Simulation summary

crystal	symmetry	system	functional	remark	result
HgScAu	P-62m	-	LAK	doubtful: it includes the strain energy of another functional's geometry	heat of formation -0.26 eV per atom
MnFe5GeGa	No. 38	uniaxially strained by +0.5% along [010]	PBEsol	-	mean density of states in a window of roughly ±0.2 eV centred on E_F 0.851 states/eV per atom; spin polarization around the Fermi energy 13.29 %; highest spin moment of any atom 2.166 μB; strain-induced change in total energy 0.181 meV atom⁻¹; uniaxial tensile stress (negative in compression) 1.010 GPa
SiO2	No. 141	uniaxially strained by -0.5% along [100]	MACE-MPA-0 (machine-learned potential)	-	strain-induced change in total energy 0.181 meV atom⁻¹; uniaxial tensile stress (negative in compression) -0.566 GPa
AlGaCdSe2TeS	No. 1	-	PET-OMAD-S+D3(BJ) (machine-learned potential)	-	heat of formation -0.60 eV per atom
CdNaF3	No. 161	uniaxially strained by +1% along [11-20]	r2SCAN	-	mean atomic volume 14.2 Å3/atom
NiPtF2	No. 166	+2.4% (0001) biaxial strain	r²SCAN+rVV10	-	total magnetic moment per atom 0.50 μB per atom
Mn2GdSi2	No. 139	(001) biaxial strain, ε_∥ = +1.6%, ε_⊥ = 0	PBEsol+SOC	-	mean density of states in a window of roughly ±0.2 eV centred on E_F 0.574 states/eV per atom; highest spin moment of any atom 6.724 μB; largest orbital moment magnitude on any atom 0.030 μB
MgO	No. 221	under an applied pressure of 12 GPa	WC	-	m_e* 0.30 m_e
Rh2CoGe	I4/mmm	on the lattice of Rh2CoSn	LDA	-	theoretical bandgap 0.00 eV
InCu2SnBi	C2/m	-	PBEsol	without LO-TO splitting	top zone-centre optical mode 199 cm^-1
RuAg2Co2	No. 107	-	HSE06	-	total magnetic moment per atom 1.15 μB per atom
Ba2Ag2ZrSe4S	Cm	-	HSE06	-	theoretical bandgap 0.93 eV
W5Mn2	No. 12	using the V2W5 cell parameters	PBEsol	-	total magnetic moment per atom 0.30 μB per atom
In3Se4	No. 166	uniaxially strained by -2.4% along [1-100]	rVV10	-	mean density of states in a window of roughly ±0.2 eV centred on E_F 0.188 states/eV per atom; strain-induced change in total energy 3.185 meV atom⁻¹; uniaxial tensile stress (negative in compression) -1.629 GPa
Ta2TiGe3C6	P3m1	-	r2SCAN	-	C33 348.7 GPa; C44 57.26 GPa; Poisson's ratio (Hill) 0.293; longitudinal acoustic velocity (polycrystalline average) 6.380 km s⁻¹; v_t (polycrystal) 3.451 km s⁻¹; Debye temperature Θ_D from the average sound velocity 488.4 K
Al2Ni2PtIrTi2	No. 115	-	PET-OMat-S (machine-learned potential)	-	mean atomic volume 14.0 Å3/atom
VBaS3	No. 221	under an applied pressure of 4 GPa	PBEsol	doubtful	total magnetic moment per atom 0.07 μB per atom
InScO3	No. 194	-	LDA	doubtful	m_h* (harmonic average over directions) 0.696 m_e
PtNi3Co2Si6	No. 6	-	PBEsol	-	mean density of states in a window of roughly ±0.4 eV centred on E_F 0.277 states/eV per atom
AlB2-type CrB2	-	(0001) biaxial strain, ε_∥ = +3%, ε_⊥ = 0	BEEF-vdW	-	total magnetic moment per atom 0.55 μB per atom
RbGeBi	No. 186	-	N12	without LO-TO splitting	top zone-centre optical mode 185 cm^-1
GaRhLa	No. 189	-	r2SCAN	-	heat of formation -0.86 eV per atom
W2SnHfO10	No. 8	-	r2SCAN	-	⟨d_NN⟩ (Sn site, 5-fold coordination) 2.030 Å
InIr4Ca2Ge3	No. 115	uniaxially strained by -3.6% along [001]	r2SCAN	-	mean density of states in a window of roughly ±0.2 eV centred on E_F 0.415 states/eV per atom; strain-induced change in total energy 7.630 meV atom⁻¹; uniaxial tensile stress (negative in compression) -3.807 GPa